According to vdW-DF-C09, a sheet of WZrSe4 has a work function of 5.77 eV. At the DFT (PBE) level, an atomically thin sheet of TiSSe shows a work function of 5.53 eV. According to r2SCAN meta-GGA, an atomically thin sheet of Hf₃S₂Se₂Te₂ (under an in-plane biaxial strain of +0.5%) has a work function of 4.86 eV. According to DFT (PBEsol), an atomically thin sheet of SnCuO₂ (+2% uniaxial strain along the shortest lattice vector, other dimensions fixed) has a work function of 5.25 eV.